At the r2SCAN level, an O atom (bonded to 1 In and 2 Zn; 3.90 Å from the defect) at interstitial H (charge +1; as a hydroxyl; nearest metals In at 2.5 Å, In at 2.7 Å, In at 2.7 Å, Zn at 2.8 Å and Zn at 2.9 Å) in amorphous In-Zn oxide (In:Zn = 1:1) (remark: such values missed their lab check; a learned potential made the glass; includes a lasting rearrangement of the glass; the sign means little, as η is near 1) shows a ¹⁷O NMR quadrupolar coupling parameter C_Q of 3.02 MHz and an EFG asymmetry parameter η of 0.92. At the LDA on r2SCAN+rVV10 geometries level, a free-standing (011) film of 3 cation layers cut from polar orthorhombic (Pmn21) HfO2 (indexed on a 3.4 × 5.1 × 3.8 Å cell, bare, faces named by its polarization as cut) (remark: not checked against measurements) shows a bulk energy difference ΔE, parent phase minus monoclinic (P21/c) phase of 101.0 meV per cation. According to harmonic transition-state theory on rev-vdW-DF2, the reaction CH3CH2C(O)CHCHCHCH* + O* → CH3CH2C(O)CCHCHCH* + OH* on Co(0001) (remark: this method missed its lab check on barriers) has a base-10 logarithm of the per-site forward rate constant in s⁻¹ at 200 °C and unit coverages of -0.6, a base-10 logarithm of the per-site forward rate constant in s⁻¹ at 300 °C and unit coverages of 1.8, a base-10 logarithm of the per-site forward rate constant in s⁻¹ at 400 °C and unit coverages of 3.6 and a base-10 logarithm of the per-site reverse rate constant in s⁻¹ at 300 °C and unit coverages of 2.7. According to binary-encounter-Bethe (BEB) theory on Hartree-Fock orbitals with an ωB97M-V threshold, gaseous Te(SiMe3)F (name: fluoro(trimethylsilyl)tellurium) (remark: not checked against measurements) has a peak electron-impact total ionization cross section (TICS) of 17.2 Å² and an electron energy at the ionization cross section maximum of 70 eV. At the LAK on r2SCAN geometries level, a Ga atom (bonded to 4 O; to 5 O without the defect; 2.91 Å from the defect) at interstitial H (charge -1; as H on metal; nearest metals Ga at 1.5 Å, Ga at 2.9 Å, Ga at 2.9 Å, Ga at 3.0 Å and Ga at 3.0 Å) in non-crystalline Ga$_2$O$_3$ (remark: such values missed their lab check; a learned potential made the glass; usually not the lowest form at this charge; includes a lasting rearrangement of the glass) shows a NQCC C_Q for Ga-71 of -23.7 MHz. According to r2SCAN+rVV10, a lone Au atom on a free-standing graphene membrane with a 21.8° tilt grain boundary consisting of pentagons and heptagons (remark: this method missed its lab check) has an E$_{bind}$ at the most favourable binding site, free-atom reference, positive when bound of 0.74 eV, an energy at the penetration transition state, referenced to the free atom of 6.18 eV, a most favourable site energy per Au atom relative to bulk Au of 3.07 eV, an E$_f$ of the penetration transition state (μ_Au = bulk Au) of 9.99 eV, an energy at the global minimum site vs. adatom on the pristine sheet of -0.24 eV and an energy difference between the penetration transition state and an adatom on the pristine sheet, positive if the transition state is higher of 6.68 eV. According to ωB97M-V//ωB97X-D3(BJ), the appearance of I⁺ from gaseous CH$_2$I under electron impact (co-products: CH$_2$ + 2 e⁻) (remark: not checked against measurements) has a thermodynamic threshold energy at 0 K of 13.06 eV. According to r2SCAN+rVV10, the reaction Ge-O + H2 → Ge-H + H-O of one molecule with one Ge-O bond in glassy GeO$_2$ (at one 1.77 Å bond picked for a low transition state and for a low product, with the attacked Ge bonded to 4 O, and the leaving O to 2 Ge at an angle of 114° to the bond, with the molecule beside it, before it reacts) (remark: a learned potential made the glass) has a separation between the Ge under attack and the departing O of 1.78 Å, a separation between the Ge under attack and the incoming molecule's attacking H of 2.86 Å, a d(H_attacking–H_transferred) of 0.75 Å and an O(leaving)–H(transferred) distance of 2.38 Å. According to HSE06 ΔSCF on r2SCAN+rVV10 geometries, an O atom (in a molecule with no bond to the surface; bonded to C and Si) of intact adsorbed SiPh(OMe)3 on amorphous SiO2 with 4.1 OH per nm² (coverage 0.69 per nm²) (remark: its lab check passed, but had no case like this; one small patch, and a learned potential made the glass; the surface is metastable, as it has a lower form) has an O 1s core-electron binding energy (CEBE) from the adsorbate-free substrate's vacuum level on a scale anchored to one measured line of 537.96 eV and an oxygen 1s core-electron binding energy shift (ΔCEBE) from the same level in the substrate of -0.21 eV. According to ωB97M-V//ωB97X-D3(BJ), gaseous SSCl (name: chlorosulfidosulfur) (remark: not checked against measurements) has an adiabatic ionization energy of 9.07 eV. According to rev-vdW-DF2, the reaction HBr* → Br* + H* on Al-terminated Al3Ti(110) has a r(Br···H) of the scissile bond in the transition structure of 1.62 Å, an imaginary frequency of the transition state (magnitude, rigid slab) of 129 cm-1, a Q$_{ads}$^TS (Bader, net) of -0.36 e and a ZPE(TS) − ZPE(reactant state) of -0.07 eV. According to HISS, an O vacancy near the interface of HfO2/SiO2 on Si(001) (0.3 Å into the Si from interface 1, the upper (001) face of Si against SiO2, total charge 0, reaction: among the atoms of Si-Si + HCl, a step that breaks Si-Si, Hf-Cl and O-H and forms Si-H, Si-Cl and Si-H) (remark: one path at one site in one model; an end point may not be fully relaxed; the path dips below its end; not checked against measurements) has a reaction energy, ΔE of 1.14 eV.